DFT results

Task: estimate the r2SCAN + T-matrix and Boltzmann transport result for a F interstitial defect (Fᵢ) in 4H-SiC (P6₃mc) (4H polytype, -1 charge state, free-carrier scattering neglected, directionally averaged) (remark: this method missed its lab check on dopants that give free carriers; the defect's scattering is probably a little low).
Answer: defect concentration at which κ_latt(300 K) is 10% below its defect-free value 1.9e+19 cm^-3 and defect concentration at which κ_latt(300 K) is 50% below its defect-free value 3.1e+20 cm^-3